Computed values

- α-quartz GeO2 (space group P3121), P on Ge's site next to Si on Ge's site: r2SCAN (remark: P_Ge–Si_Ge(-1) has rearranged away from the named sites; the host may rearrange around P_Ge–Si_Ge(-1)) (1+/1−) level relative to the valence band maximum 4.33 eV
- HfO2 (space group Pca21), interstitial Al: r2SCAN with HSE06 band edges (remark: further charges may be stable) (3+/1+) level relative to the valence band maximum 4.57 eV, (3+/1+) level's depth below the conduction band minimum 1.51 eV, (1+/1−) level relative to the valence band maximum 4.95 eV, (1+/1−) level's depth below the conduction band minimum 1.13 eV
- InAl3N4 (space group Cm), Mg on In's site: DD-RSH-CAM (remark: further charges may be stable) (0/1−) level relative to the valence band maximum 1.01 eV, (0/1−) level's depth below the conduction band minimum 3.08 eV
- monoclinic ZrO2 (space group P21/c), C on O's site next to Sc on Zr's site: PBE0 (remark: C_O–Sc_Zr(+3) has rearranged away from the named sites) (5+/3+) level relative to the valence band maximum 2.88 eV, (3+/1+) level relative to the valence band maximum 3.57 eV